DFT results

PET-OMat-S (machine-learned potential) gives Mn2Pd3Al [P4mm] (remark: without LO-TO splitting) a top optical phonon of 277 cm-1.
Stillinger-Weber (force field) gives Cd6S2SeTe3 [P3m1] (remark: without LO-TO splitting) a top optical phonon of 344 cm-1.
MACE-MPA-0 (machine-learned potential) gives Al1 O3 Sc1 [P2_1/m, #11] (remark: without LO-TO splitting) a top optical phonon of 743 cm-1.
GGA-PBEsol gives Bi2 Eu3 [R-3c, #167] (remark: without LO-TO splitting) a top optical phonon of 115 cm-1.
PET-OMat-S (machine-learned potential) predicts that ErB2C [Pmma] (remark: without LO-TO splitting) has a top optical phonon of 1362 cm-1.
PET-OMat-S+D3(BJ) (machine-learned potential) gives Al3 Ga1 In1 Sb7 Y2 [Cm, #8] (remark: without LO-TO splitting) a top optical phonon of 355 cm-1.
PET-OMAD-S (machine-learned potential) gives Cd2SbCl [R3m] (remark: without LO-TO splitting) a top optical phonon of 188 cm-1.
GGA-PBEsol predicts that Ge1 In2 [Fm-3m, #225] (remark: without LO-TO splitting) has a top optical phonon of 121 cm-1.